Calculated properties

A two-dimensional structure of orthorhombic In2S3 [Cmc21, no. 36] (1 ML) was studied in DFT-LDA, where its ionization potential equals 6.83 eV.
A (11-20)-oriented surface of rhombohedral ordered MgSe0.25Te0.75 [R3m, no. 160] (film thickness 11.2 Å) was studied in GGA-PBEsol, where its ionization potential equals 5.83 eV.
A two-dimensional structure of rhombohedral GaGeSe [R-3m, no. 166] (1 ML) was studied in r2SCAN+D3(BJ), where its ionization potential equals 5.14 eV.
Within PBEsol+U, a (010) film of MgHgS2 (about 9 Å thick (on the ordered crystal's own axes)) is found to have an ionization potential of 5.81 eV.